First-principles data

Compound; Space group; Case; Method; Calculated Eg [eV]; experiment
Ba2ZnMoO6; Fm-3m; -; LDA; 2.17; -
alpha-quartz GeO2; P3221; -; HSE06@PBE; 5.04; band gap 6.6 eV (hexagonal, quartz type)
tetragonal TiZrPb2O6; P4mm; -1% uniaxial strain along [100]; PBE; 1.82; -
cubic Ga2V3N; P4132; -; PBE; 0.00; -
hexagonal Mg3Ag; P63/mmc; -; LDA; 0.00; Mg3Ag (phase not stated): band gap 0 eV (metallic, no gap)
InAlSe3; Cm; -; HSE06@PBE; 1.32; -
monoclinic AlIn5P6; Cm; -1% uniaxial strain along [001]; HSE06@PBE; 1.70; -
monoclinic NbCrC; P2/m; -; PBE; 0.00; -